Computed values

When a neutral missing O atom in BaY2O4 [Fd-3m, no. 227] (28-atom cell, from the pure elements) is calculated with HSE06 (remark: doubtful: it includes the strain energy of another functional's geometry), the formation energy E_f is 6.35 eV.

When InGaAl2P4(100) [I-42m, no. 121] (11.1 Å film) is calculated with r²SCAN, the CBM depth below vacuum is 4.10 eV.